First-principles data

## Hg3CsF9 [P6/mmm]
r²SCAN results
g(E_F): 0.31 per eV per atom

## MoPt3Zn2 [P4/mmm]
r²SCAN results
mean Mo Bader volume: 12.9 Å3
mean Pt Bader volume: 17.8 Å3
mean Zn Bader volume: 10.4 Å3